Calculated properties

TiN on a 2.65 nm/0.5 nm HfO2/SiO2 gate dielectric (2 O-plane N, 4 contact-plane Pt) | PBEsol rigid separation | work of separation (WoS): 4.31 J/m²